First-principles data

Formula, Case, Functional, Average distance from iron to the coordinated carboxyl oxygen [angstrom], Average Fe–N(amine) bond length [angstrom], Total number of HBs donated to the outer solvating waters, Number of hydrogen bonds accepted from outer-sphere water molecules
aqueous species Fe(C10H12N2O8)²⁻, "octahedral, quintet, ligand bound by 2 amine N and 4 carboxyl O; ligand, in any protonation state: ethylenediaminetetraacetate", B3LYP-D4/C-PCM with 12 explicit outer waters, 2.114, 2.267, 0.00, 11